La3YGa4 (#123), neutral yttrium vacancy, 32-atom supercell, elemental reference states; r2SCAN+SOC (remark: doubtful: it includes the strain energy of another functional's geometry); defect formation enthalpy ΔH_f: 2.36 eV
Ga8Te4Se3S (#1); rVV10; lattice constant a: 4.000 Å; b-axis length: 6.902 Å; lattice parameter c: 16.93 Å